Compound & System & Method & Remark & Log10 of the desorption rate constant in s⁻¹ (200 °C) & Log10 of the desorption rate constant in s⁻¹ (300 °C) & Log10 of the desorption rate constant in s⁻¹ (400 °C) \\
\hline
O2 adsorbed on Ru(0001) & - & detailed balance with unit sticking on r2SCAN+rVV10//rev-vdW-DF2 & the same calculation in rev-vdW-DF2 missed its lab check on binding energies; some starts fell apart, so it may be short-lived & 7.7 & 9.1 & 10.1 \\
MoO2(acac)2 adsorbed on Mo(321) & acac: acetylacetonate & detailed balance with unit sticking on RPBE//rev-vdW-DF2 & the same calculation in rev-vdW-DF2 missed its lab check on binding energies; some starts fell apart, so it may be short-lived & -14.2 & -7.9 & -3.6 \\
CH3C(CH2)CH3* on tetragonal MoSi2(110) (Mo/Si termination) & - & detailed balance with unit sticking on rev-vdW-DF2 & this method missed its lab check on binding energies & 6.4 & 8.5 & 10.0 \\